formula & symmetry & method & electronic permittivity \\
\hline
KHgScS3 & P21/m & r²SCAN & 5.38 \\